Simulation summary

| Formula | Space group | Case | Theory | Longest distance from Ca to its first shell of neighbours [Å] | Change in volume [%] |
|---|---|---|---|---|---|
| Ca2TaO3 | Immm | at 4 GPa | r²SCAN | 2.351 | -2.284 |
| calcium copper oxide CaCuO2 | Cmmm | under 8 GPa | r²SCAN | 2.474 | -5.623 |